First-principles data

Gd_Hf at the 180° domain wall on (110) in polar orthorhombic Hf0.5Zr0.5O2 (space group Pca2_1), with the tetragonal pattern reversed and the polar layers in register, cations ordered in planes that alternate along c, charge -1, defect at (0, 0, 0) of the non-polar parent's cell, one defect per 74 Å² of wall, wall moving with oxygen crossing the cation plane | LDA on r2SCAN+rVV10 geometries (remark: not checked against measurements; depends on the cell's width; uncorrected for its images' field, which can attract the wall) | highest overall climb for the wall to pass the defect (easier direction): 0.302 eV | highest overall climb for the wall to pass the defect (harder direction): 0.346 eV